Computed values

Crystal; Space group; Theory; Result
TiZr2N4; Pnma, No. 62; DFT (r2SCAN); calculated least direct gap 1.33 eV
Tc5OsN3; R3m, No. 160; hybrid DFT (HSE06); calculated band gap 0.00 eV